Computed values

Crystal & System & Theory & Remark & Result \\
\hline
amorphous oxide with a metal composition of In:Ga:Zn = 5:1:6 & O atom (bonded to 1 In and 3 Zn; 2.66 Å from the defect) at an O vacancy (charge 0; the missing O was bonded to 1 In and 3 Zn; nearest metals In at 1.5 Å, Zn at 1.5 Å, Zn at 2.4 Å, Zn at 2.9 Å and In at 3.5 Å) & HSE06 on r2SCAN geometries & such values missed their lab check; a learned potential made the glass; it may ionize in a larger cell & ¹⁷O QCC (C_Q) 3.41 MHz \\
amorphous In-Ga-Zn oxide (In:Ga:Zn = 3:2:1) & Ga atom (bonded to 5 O; 2.70 Å from the defect) at interstitial H (charge -1; as H on metal; nearest metals In at 1.7 Å, In at 2.0 Å, Ga at 2.6 Å, Ga at 2.7 Å and Ga at 3.5 Å) & HSE06 on r2SCAN geometries & such values missed their lab check; a learned potential made the glass; usually not the lowest form at this charge & C_Q(⁷¹Ga) -26.2 MHz \\
Cd-doped monoclinic ZrO2 (P21/c) with Cd on 6.25% of cation sites and charge-compensating vacancies on 3.12% of O sites & stress-free, Zr30Cd2O62 SQS supercell, one configuration & r2SCAN+rVV10 & not checked against measurements & shortest cell edge in the pseudocubic setting 5.158 Å; intermediate pseudocubic lattice constant 5.200 Å; largest pseudocubic lattice parameter 5.332 Å \\
NH2- and NH-covered beta-phase Si3N4(0001) (6.0 and 6.0 per nm², respectively) & C atom (in C5H13O2Si; bonded to 3 H and O; 2.1 Å above the adsorbate-free surface's top heavy atom) of the adsorbed product of the step N-H* + Si(nPr)(OMe)3 → N-Si(nPr)(OMe)2* + MeOH, surface coverage 0.67 nm⁻² & r2SCAN ΔSCF on r2SCAN+rVV10 geometries & not checked against measurements; the product may have lower forms & core-level C 1s binding-energy shift (relative to C bonded to 3 H and O in gaseous Si(nPr)(OMe)3) -1.66 eV; initial-state part of the C 1s shift (relative to C bonded to 3 H and O in gaseous Si(nPr)(OMe)3) -0.59 eV; final-state (screening) part of the C 1s shift (relative to C bonded to 3 H and O in gaseous Si(nPr)(OMe)3) -1.07 eV \\
AlH(CH3)2Br* + TaBr4* → Al(CH3)2Br* + TaHBr4* on Al3Ta(110) (Al termination) & - & r2SCAN+rVV10//rev-vdW-DF2 & the same calculation in rev-vdW-DF2 missed its lab check; close to its periodic image, so may depend on the cell's size; the barrier may be too low, as DFT didn't follow the whole path; a much lower path may exist & barrier height from the separately adsorbed reactants 1.92 eV \\
the gas-phase dissociative ionization e⁻ + PMe2Ph → PMePh⁺ + CH3 + 2 e⁻ & - & B2GP-PLYP-D3(BJ)//ωB97X-D3(BJ) & not checked against measurements & 0 K thermochemical threshold energy 10.01 eV \\
sinoite (Si2ON2) & B at the N position & G₀W₀@r2SCAN + r2SCAN relaxation energies & the host's gap may be too narrow; not converged with the cell's size; not checked against measurements & (0/−) level relative to the valence band maximum 3.77 eV; (−/2−) level relative to the valence band maximum 5.76 eV \\
MoO2(CH3)I* dissociation into MoO2I* and CH3* on Mo(321) & - & RPBE//rev-vdW-DF2 & only an estimate, as no saddle converged & activation energy (Ea) relative to the adsorbed reactant state 0.60 eV \\